Calculated properties

[LC-ωPBE] Mg2BiPO6 in Cmcm: computed width of the largest electronic gap close to EF = 10.21 eV, computed energy of the lowest unoccupied state relative to the highest occupied state = 10.21 eV
[HSEsol] In3GaTeSe3 in #160: computed width of the largest electronic gap close to EF = 0.709 eV, computed energy of the lowest unoccupied state relative to the highest occupied state = 0.709 eV
[PBE0] In3Ga2N5 in #119, aluminum substituting for gallium, 1-in-10 replacement: computed width of the largest electronic gap close to EF = 1.849 eV, computed energy of the lowest unoccupied state relative to the highest occupied state = 1.849 eV
[DFT-r2SCAN] K2NiF4-type Ca2SiO4, copper substituting for calcium, 1-in-10 replacement: computed width of the largest electronic gap close to EF = 3.850 eV, computed energy of the lowest unoccupied state relative to the highest occupied state = 0.851 eV
[r2SCANh] rhombohedral Sb2Te3, lutetium substituting for antimony, 1-in-14 replacement: computed width of the largest electronic gap close to EF = 0.916 eV, computed energy of the lowest unoccupied state relative to the highest occupied state = 0.916 eV; vs experiment: undoped Sb2Te3 (R-3m): band gap 0.3 eV (300 K)
[DFT-HSE06] In2GeSiO7 in #8, neutral vacant germanium site, 44-atom host supercell: computed width of the largest electronic gap close to EF = 2.791 eV, computed energy of the lowest unoccupied state relative to the highest occupied state = 2.791 eV, total magnetization of the cell = 4 μ_B, highest spin magnetic moment among all atomic sites = 0.933 μ_B
[sX-LDA] SrSnHf2O6 in #146, neutral vacant oxygen site (next to 2 Hf and 1 Sn), 30-atom host supercell (remark: doubtful): computed width of the largest electronic gap close to EF = 1.826 eV
[HISS] Mg2Cd3S5 in #44, neutral vacant sulfur site (next to 3 Cd and 1 Mg), 30-atom host supercell: computed width of the largest electronic gap close to EF = 2.985 eV, computed energy of the lowest unoccupied state relative to the highest occupied state = 2.985 eV
[N12-SX] RbCaH3 in Pm-3m: computed width of the largest electronic gap close to EF = 4.469 eV, computed energy of the lowest unoccupied state relative to the highest occupied state = 4.469 eV
[DFT-HSE06] BaSnO3 in #74 (remark: doubtful): computed width of the largest electronic gap close to EF = 2.602 eV, computed energy of the lowest unoccupied state relative to the highest occupied state = 2.602 eV; vs experiment: BaSnO3 (perovskite, Pm-3m): band gap 3.1 eV
[DFT-HSE06] mullite-type Bi2Al4O9, germanium substituting for oxygen (site 3 of 4), 1-in-18 replacement: computed width of the largest electronic gap close to EF = 1.590 eV, computed energy of the lowest unoccupied state relative to the highest occupied state = 0.355 eV
[DSH] Al2SiSe in #122, germanium substituting for silicon, 1-in-8 replacement: computed width of the largest electronic gap close to EF = 1.948 eV, computed energy of the lowest unoccupied state relative to the highest occupied state = 1.948 eV
[DFT-HSE06] HfTiSSe3, vanadium substituting for titanium in a sheet, 1-in-6 replacement (remark: doubtful: the moment doesn't fit the electron count, so bands are partly filled on this k-mesh): computed width of the largest electronic gap close to EF = 0.577 eV, computed energy of the lowest unoccupied state relative to the highest occupied state = 0.000 eV, total magnetization of the cell = 1.568 μ_B, highest spin magnetic moment among all atomic sites = 1.818 μ_B
[DFT-HSE06] Rb2CuTaS4 in Fddd, neutral Ta-on-Cu antisite, 32-atom cell: computed width of the largest electronic gap close to EF = 1.737 eV, computed energy of the lowest unoccupied state relative to the highest occupied state = 1.737 eV
[optB88-vdW] NaCaLuH6 in P-6: computed width of the largest electronic gap close to EF = 3.318 eV, computed energy of the lowest unoccupied state relative to the highest occupied state = 3.318 eV
[DFT-PBEsol] MgVO3 in #63, selenium substituting for oxygen (2-fold site), 1-in-18 replacement (remark: doubtful): computed width of the largest electronic gap close to EF = 1.240 eV
[PBE0] Zr2Sn3S7Se3 in #1: computed width of the largest electronic gap close to EF = 2.181 eV, computed energy of the lowest unoccupied state relative to the highest occupied state = 2.181 eV
[DFT-PBEsol] pyrite PtN2, zinc substituting for nitrogen, 1-in-16 replacement: computed width of the largest electronic gap close to EF = 0.237 eV, computed energy of the lowest unoccupied state relative to the highest occupied state = 0.000 eV
[HSE12s] MgCd4Se2Te3 in Cm, neutral Se vacancy (site 2 of 2), 30-atom cell: computed width of the largest electronic gap close to EF = 1.316 eV, computed energy of the lowest unoccupied state relative to the highest occupied state = 1.316 eV
[DFT-r2SCAN] Rb2PdF2Cl2 in #65, sulfur substituting for chlorine, 1-in-8 replacement: computed width of the largest electronic gap close to EF = 0.751 eV, computed energy of the lowest unoccupied state relative to the highest occupied state = 0.751 eV
[DFT-HSE06] ScIn3GaN5 in R3m, Al substituting for In (site 1 of 3), 1 in 9: computed width of the largest electronic gap close to EF = 1.645 eV, computed energy of the lowest unoccupied state relative to the highest occupied state = 1.645 eV
[HISS] CaSnP2O8 in #12, silicon substituting for phosphorus, 1-in-6 replacement (remark: doubtful): computed width of the largest electronic gap close to EF = 3.454 eV
[DFT-HSE06] CdZnSeTe in #6, antimony substituting for cadmium (site 2 of 2), 1-in-8 replacement: computed width of the largest electronic gap close to EF = 1.524 eV, computed energy of the lowest unoccupied state relative to the highest occupied state = 0.000 eV
[DFT (LDA)] Mg2SnGeN4 in #31, copper substituting for magnesium, 1-in-8 replacement: computed width of the largest electronic gap close to EF = 0.740 eV, computed energy of the lowest unoccupied state relative to the highest occupied state = 0.021 eV